Calculated properties

At the DD-PBE0 level, interstitial H in amorphous In-Al-Zn-O with an In:Al:Zn atomic ratio of 3:1:2 (mean over sites) (remark: a learned potential made the glass; not checked against measurements) shows a conduction band minimum minus the (+1/-1) transition level (hydride centers only at charge -1) of -0.52 eV.

At the HSE06-D3(BJ)//r2SCAN+rVV10 level, the reaction Sr* + 2 F* + HBr(g) → Sr vacancy + SrFBr(g) + HF(g) at a top Sr atom (originally bonded to 7 F) on SrF₂ surface with (111) orientation (1.29 nm² cell) (remark: r2SCAN+rVV10 missed its lab check on which materials etch) shows an overall reaction energy, normalised to the number of atoms removed of 6.12 eV.

At the r2SCAN-D4//ωB97X-D3(BJ) level, the gas-phase dissociative ionization e⁻ + Zr(NHMe)(NMe2)3 → Zr(NHMe)(NMe2)2 + NMe2⁺ (rearranged) + 2 e⁻ (remark: not checked against measurements) shows a thermodynamic threshold energy at 0 K of 9.46 eV.

At the HSE06 hybrid DFT level, V_Ge near the SiO₂/Si₀.₅Ge₀.₅(001) interface with Si₀.₅Ge₀.₅ coherently strained to Si (9.0 Å into the Si0.5Ge0.5 from interface 2, at a site bonded to 2 Ge + 2 Si) (remark: one site in one model; a nearby site is lower; a lower state of another sort isn't counted; not converged with the cell's size; this method missed its lab check) shows a spacing of the (q/q−1) and (q+1/q) charge transition levels, U_eff = ε(q/q−1) − ε(q+1/q), at q = 0 of 0.47 eV and a spacing of the (q/q−1) and (q+1/q) charge transition levels, U_eff = ε(q/q−1) − ε(q+1/q), at q = -1 of 0.22 eV.

At the r2SCAN+rVV10 level, a Ru dopant on a Pb site (Ru_Pb) in galena (PbS) shows a nearest-neighbor Ru-S distance (charge state +3) of 2.43 Å, a Ru off-site displacement, q = +3 of 0.00 Å, a nearest-neighbor Ru-S distance (charge state +2) of 2.46 Å, a Ru off-site displacement, q = +2 of 0.01 Å, a nearest-neighbor Ru-S distance (charge state +1) of 2.47 Å and a Ru off-site displacement, q = +1 of 0.02 Å.

According to DD-PBE0, interstitial H in amorphous Ga-Sn-Zn-O with an Ga:Sn:Zn atomic ratio of 1:2:4 (Fermi level at the conduction band minimum, against ½H2) (remark: a learned potential made the glass; not checked against measurements) has a standard deviation of the formation energy over sites, charge state +1 of 0.21 eV, a standard deviation of the formation energy over sites, charge state -1 of 0.38 eV and a standard deviation of the formation energy over sites in charge state -1 (only hydride configurations counted for charge -1) of 0.32 eV.

At the HSE06 on r2SCAN geometries level, an H atom (neighbours Zn at 1.66 Å (which has 3 O), Ga at 1.83 Å (4 O); nearest O at 2.40 and 2.54 Å) at an O vacancy holding one H (charge 0; as H on metal; the missing O was bonded to 2 Ga and 2 Zn; nearest metals Zn at 1.9 Å, Ga at 2.0 Å, Zn at 2.4 Å, Ga at 2.4 Å and Zn at 3.4 Å) in amorphous gallium-zinc oxide (2:1 Ga:Zn) (remark: a learned potential made the glass; it may ionize in a larger cell; this form is never the stable one in HSE06) shows a s contribution to the local spin moment in the PAW sphere of 0.014 electrons.

At the rev-vdW-DF2 level, the band of the Mo-O stretch of OH bonded to Hf and Mo (one mode per cell) at the reacting site after the step O-MoF5* + H2O → O-MoF4(OH)* + HF (earlier: MoF6 binds at O-H and loses F as HF) on hydroxylated (1̄11) surface of monoclinic HfO₂ with 2.3 terminal OH/nm² and 2.3 bridging OH/nm² (1.3 nm² cell) (remark: other bonds also changed, which the equation doesn't show; the product may have lower forms) shows a mean internuclear distance r of the bonds taking part in the stretch of 2.019 Å.

According to transition-state theory with Eckart tunneling on PBE0-D3(BJ)//ωB97X-D3(BJ), the gas-phase ligand exchange Sn(CH3)4 + GeH4 → SnH(CH3)3 + GeH3CH3 (remark: not checked against measurements) has a log₁₀[k∞(100 °C)/(cm³ molec⁻¹ s⁻¹)] of -51.0, a log₁₀[k∞(200 °C)/(cm³ molec⁻¹ s⁻¹)] of -42.9, a log₁₀[k∞(300 °C)/(cm³ molec⁻¹ s⁻¹)] of -37.6 and a log₁₀[k∞(400 °C)/(cm³ molec⁻¹ s⁻¹)] of -33.8.

At the HSE06 hybrid DFT level, interstitial-type O defect near the boundary of a SiO₂ layer on Si₃N₄ (3.0 Å into the amorphous SiO2 from interface 1, bonded to 2 Si at charge 0, bonded to 2 Si at charge -2, Fermi level at the VBM of amorphous Si3N4, against O2 molecules) (remark: one site in one model; the defect moves or rebonds away from this site; not checked against measurements) shows a defect formation energy in charge state 0 of 1.12 eV.

According to HSE06 on r2SCAN geometries, an O atom (bonded to 1 In and 2 Zn at 1.89 to 2.07 Å) in amorphous In-Ga-Zn-O (In:Ga:Zn = 2:1:3) (defect-free, quenched sample 5) (remark: such values missed their lab check; a learned potential made the glass) has a C_Q (e²qQ/h) of ¹⁷O of 4.31 MHz.

At the RPBE ΔSCF on r2SCAN+rVV10 geometries level, a surface Co atom (bonded to 9 Co, and to C of the adsorbate; 0.1 Å above the adsorbate-free surface's top heavy atom; one of 3 alike) beside intact adsorbed CO on clean Co(0001) surface (coverage 1.19 per nm²) (remark: about the mean of a spin-split line) shows a binding energy offset of the cobalt 2p3/2 photoemission peak from the substrate's own peak of -0.12 eV.

At the r2SCAN+rVV10 level, the etch step (*O)3Si(NH2) + H2O(g) → (*O)3Si(OH) + NH3(g) (H2O replacing NH2) on NH₂-terminated α-cristobalite SiO₂(101) at 4.9 NH₂ nm⁻² (1.63 nm² cell) (remark: this method missed its lab check on barriers; the surface is metastable, as it has a lower form) shows a barrier height ΔE‡ above the adsorbed pre-reaction complex of 1.40 eV, a barrier height relative to the separated reactants of 0.82 eV and a backward barrier from the surface-bound products of 1.49 eV.

At the PBEsol on rescaled r2SCAN geometries level, cleavage along the (101̄0) plane of Si in P6₃/mmc (hexagonal-diamond structure, cut between atomic planes 2.21 Å apart) (remark: not checked against measurements) shows a relaxed work of separation W_sep in the 1×1 surface cell (both surfaces combined) of 2.53 J/m^2, an unrelaxed work of separation (both surfaces combined) of 2.92 J/m^2 and a maximum traction under rigid separation (estimated at the r2SCAN peak-traction opening) of 22.4 GPa.

According to r2SCAN ΔSCF, the O atom (of those within 4 Å) whose 1s level changes most at an O vacancy (charge 0) in amorphous indium-gallium oxide (1:2 In:Ga) (remark: not checked against measurements; a learned potential made the glass; some sites may ionize in a larger cell; some sites include a lasting rearrangement of the glass) has an average O 1s binding energy of the 3 sites bonded to 2 In and 2 Ga minus the average for O in the defect-free film of -0.01 eV and an average O 1s binding energy of the 14 sites bonded to 1 In and 2 Ga minus the average for O in the defect-free film of 0.04 eV.

According to r2SCAN meta-GGA, Cr at the coincidence interface of Ir(111) with Ti-terminated TiN(111) (most stable site, one solute atom per 1.02 nm², matched at 16:13 surface cells, rotated by 13.9°, TiN strained by 0.8% and 0.8%) (remark: an idealized interface, with no sites tried inside the TiN) has a r_min(Cr–Ir) measured from the solute of 2.67 Å, a net atomic charge of the Cr solute (Bader) of 1.13 e, a Hirshfeld magnetic moment on the Cr solute atom of 2.35 μB and a V_Vor(Cr solute) of 14.1 Å3.